BGeNaO4 in I-4, (100) surface plane, 7.2 Å thick layer by vdW-DF-cx => electron affinity 2.40 eV
Ni12P5 in P-1, neutral native P interstitial, calculated in a cell of 34 atoms by r2SCAN+rVV10 => N(E) within ~0.4 eV of EF 0.511 states/eV per atom
YPdZnGe2 in I-4m2, Sb substituting for Ge, 1 in 10 by r2SCAN+D3(BJ) (remark: doubtful) => substitutional energy 0.61 eV
Cu4La3Zn7 in C2/m, neutral Zn-site vacancy (next to 3 Cu and 5 Zn), pure-element reservoirs, 28-atom supercell by r²SCAN => ΔEf 1.36 eV
ordered Cd0.5Hg0.5Se in Cm, (010) surface plane, 4.3 Å thick layer by r²SCAN => IP 5.75 eV
Bi2AsTe in R-3m, (10-10) surface, 7.8 Å film by HSE => calculated Eg 0.00 eV
Sr3Cr2O8 in C2, (100) surface, 12.9 Å film by SOGGA => vacuum work function 2.96 eV
C5TaTi5 in P-1, neutral Ta on the Ti site (site 2 of 3), calculated in a cell of 33 atoms by r2SCAN+rVV10+SOC (remark: doubtful: the average over energy may be far from the value at the Fermi level itself, and can even change the other way) => N(E) within ~0.4 eV of EF 0.348 states/eV per atom
Al3Cu3Ni2 in P-62m by EAM (force field) => stiffness matrix element C44 37.92 GPa, polycrystalline Poisson's ratio ν (Hill average) 0.410, longitudinal wave velocity of the polycrystalline aggregate 4.394 km s⁻¹, speed of sound (shear waves, polycrystal) 1.715 km s⁻¹, Debye temperature (elastic) 240.2 K
Al2Ga2Sr3 in C2/m, Cd substitutional on Al, 1 in every 8 substituted by PET-MAD-S 1.6 (machine-learned potential) => substitutional energy 0.14 eV
AlN6Sc4Y in Pm, neutral N-site vacancy (next to 6 Sc), pure-element reservoirs, 24-atom supercell by MACE-MPA-0+D3(BJ) (machine-learned potential) => ΔEf 3.80 eV
CdK2Sn in Cmcm, As substitutional on Sn, 1 in every 8 substituted by GGA-PBEsol (remark: doubtful) => total spin magnetic moment of the cell 0.250 μ_B, largest local spin magnetic moment μ_spin 0.013 μ_B
CrMnO8Sb2 in Cmmm, neutral Cr on the Sb site, pure-element reservoirs, 24-atom supercell by r²SCAN (remark: not the ground state; doubtful) => ΔEf -1.43 eV
Mo3WS6 in Pm by r²SCAN => formation energy per atom -0.78 eV/atom
As3CuNi4Y2 in P-4m2, neutral Ni on the As site (5-fold site), calculated in a cell of 30 atoms by optB88-vdW (remark: doubtful: the average over energy may be far from the value at the Fermi level itself, and can even change the other way) => N(E) within ~0.4 eV of EF 0.641 states/eV per atom
Ti2GaC in R-3m, neutral C-on-Ga antisite, 64-atom cell, from the pure elements by GGA-PBEsol => ΔEf 3.72 eV